Crystal	System	Theory	Remark	Theoretical host bandgap before doping [eV]	Theoretical E_g between filled and empty bands (doped supercell, sampled k-points) [eV]
SnO₂ (P42/mnm) doped on the Sn site at an atomic ratio Ge/(Ge+Sn) of 6.25% (1.7×10²¹ cm⁻³)	periodic charge-neutral doping, pristine r2SCAN lattice constants, SOC not included	TASK on r²SCAN geometries	not checked against measurements	2.658	2.443